Calculated properties

PBEsol run on CuPt-type PtAg finished: DOS within ~0.2 eV of E_F = 0.398 states/eV per atom, Fermi-surface average of v_F = 8.399 10⁵ m/s
AM05 run on AuCu3-type ScPd₃ finished: DOS within ~0.2 eV of E_F = 0.705 states/eV per atom, Fermi-surface average of v_F = 3.619 10⁵ m/s
PBEsol run on LaIn₃ (Pm3̄m), uniaxial strain ∥ [110]: +1.5% finished: DOS within ~0.2 eV of E_F = 0.526 states/eV per atom, free-carrier plasma energy averaged over all directions = 5.748 eV, product of resistivity and electron mean free path, averaged over directions = 12.27 10⁻¹⁶ Ω m², strain energy = 1.605 meV/atom, longitudinal stress in uniaxial tension (+) or compression (−) = 1.281 GPa
rSCAN run on Hf₂Si (I4/mcm), at the lattice parameters of Hf₂Ga finished: DOS within ~0.2 eV of E_F = 0.368 states/eV per atom